Calculated properties

compound, space group, method, remark, total magnetic moment per atom [μB per atom]
cotunnite-type BaCl2, -, r2SCAN, -, 0.00
Ca2NbO4, Pbam, r2SCAN, -, 0.00
Cs4KHg3F12, Im-3m, r2SCAN, -, 0.05
MgMnO3 ilmenite, -, HSE06, -, 0.00
Ga2O3, Cc, HSE06, -, 0.00
KSrBr3, R-3, r2SCAN+rVV10, -, 0.00
Bi3SbO7, P-1, r2SCAN+rVV10, -, 0.00
RbNaPbO3, C2/c, r2SCAN+rVV10, -, 0.00
ScFe3B2, P6/mmm, r2SCAN, the magnetic order is undecided, 0.78
AgFeF5, C2/c, r2SCAN, -, 0.00
TaNiSi, Pnma, r2SCAN, -, 0.00
cotunnite-type SrH2, -, r2SCAN, -, 0.00